Relaxed structures from a DFT study of CoCp2 adsorbed on TiN(111), with a full layer of NH in the places of the next N

They can include metastable forms and reference structures, such as a clean host or a free molecule. Learned potentials proposed many of the starting structures, and made any amorphous part.

A slab (C10CoH22N48O12Ti48, net moment 1 μB), relaxed in r2SCAN+rVV10 with the first 48 atoms held:
141
Lattice="10.3475 0 0 -5.1737 8.9612 0 0 0 31" pbc="T T F"
O 1.725 0 5
O 6.898 0 5
O -0.862 1.494 5
O 4.311 1.494 5
O 1.725 2.987 5
O 6.898 2.987 5
O -0.862 4.481 5
O 4.311 4.481 5
O -3.449 5.974 5
O 1.725 5.974 5
O -0.862 7.468 5
O 4.311 7.468 5
Ti 3.449 0 5.95
Ti 8.623 0 5.95
Ti 0.862 1.494 5.95
Ti 6.036 1.494 5.95
Ti -1.725 2.987 5.95
Ti 3.449 2.987 5.95
Ti 0.862 4.481 5.95
Ti 6.036 4.481 5.95
Ti -1.725 5.974 5.95
Ti 3.449 5.974 5.95
Ti -4.311 7.468 5.95
Ti 0.862 7.468 5.95
N 0 0 7.17
N 5.174 0 7.17
N 2.587 1.494 7.17
N 7.761 1.494 7.17
N 0 2.987 7.17
N 5.174 2.987 7.17
N -2.587 4.481 7.17
N 2.587 4.481 7.17
N 0 5.974 7.17
N 5.174 5.974 7.17
N -2.587 7.468 7.17
N 2.587 7.468 7.17
Ti 1.725 0 8.389
Ti 6.898 0 8.389
Ti -0.862 1.494 8.389
Ti 4.311 1.494 8.389
Ti 1.725 2.987 8.389
Ti 6.898 2.987 8.389
Ti -0.862 4.481 8.389
Ti 4.311 4.481 8.389
Ti -3.449 5.974 8.389
Ti 1.725 5.974 8.389
Ti -0.862 7.468 8.389
Ti 4.311 7.468 8.389
N 3.451 0 9.613
N 8.622 0 9.609
N 0.864 1.494 9.609
N 6.035 1.493 9.613
N -1.725 2.988 9.609
N 3.45 2.986 9.611
N 0.863 4.482 9.611
N 6.036 4.48 9.611
N -1.724 5.976 9.611
N 3.448 5.974 9.609
N -4.31 7.468 9.609
N 0.861 7.469 9.612
Ti 0 0.001 10.826
Ti 5.172 0.001 10.848
Ti 2.587 1.497 10.838
Ti 7.763 1.496 10.833
Ti 0 2.987 10.829
Ti 5.173 2.987 10.84
Ti -2.587 4.481 10.834
Ti 2.587 4.483 10.833
Ti -0.001 5.976 10.839
Ti 5.173 5.976 10.829
Ti -2.587 7.467 10.838
Ti 2.59 7.468 10.833
N 1.726 0 12.047
N -0.862 1.495 12.045
N 1.727 2.988 12.049
N -3.447 5.974 12.049
N 4.311 7.467 12.046
N 6.898 0 12.052
N 4.31 1.494 12.063
N 6.9 2.987 12.051
N -0.863 4.482 12.05
N 4.31 4.48 12.051
N 1.726 5.976 12.051
N -0.864 7.468 12.063
Ti 3.455 0.004 13.305
Ti 8.621 0.003 13.27
Ti 0.853 1.493 13.268
Ti 6.043 1.504 13.294
Ti -1.723 2.999 13.283
Ti 3.455 2.983 13.299
Ti 0.869 4.475 13.274
Ti 6.043 4.494 13.274
Ti -1.719 5.986 13.299
Ti 3.451 5.97 13.283
Ti 0.869 7.467 13.295
Ti 6.027 7.475 13.268
N -0.002 0.001 14.352
N 5.182 0.001 14.36
N 2.579 1.492 14.36
N 7.765 1.496 14.354
N 0.001 2.985 14.353
N 5.181 2.996 14.354
N -2.586 4.485 14.359
N 2.587 4.478 14.36
N 0.006 5.967 14.353
N 5.175 5.978 14.353
N -2.595 7.47 14.359
N 2.59 7.468 14.354
H 5.224 0 15.375
H 2.425 1.473 15.362
H 7.819 1.468 15.366
H -0.004 2.984 15.368
H 5.225 3.071 15.364
H 2.578 4.47 15.375
H 7.753 4.475 15.374
H 0.048 5.875 15.363
H 5.168 5.96 15.368
H -2.75 7.465 15.361
H 2.638 7.473 15.367
H 5.153 8.951 15.366
H 4.083 1.667 16.427
H -1.07 7.323 16.401
H 6.662 1.721 17.143
H 1.487 7.214 17.185
C 4.456 1.695 17.441
C -0.724 7.285 17.424
C 5.817 1.737 17.814
C 0.625 7.214 17.833
Co 4.854 0.004 18.573
C 3.657 1.707 18.642
H -2.633 7.333 18.609
C -1.554 7.292 18.604
H 2.578 1.691 18.675
C 5.863 1.664 19.24
C 0.635 7.281 19.261
C 4.525 1.733 19.749
C -0.716 7.24 19.735
H 6.761 1.631 19.84
H 1.517 7.292 19.883
H 4.241 1.716 20.79
H -1.027 7.26 20.767
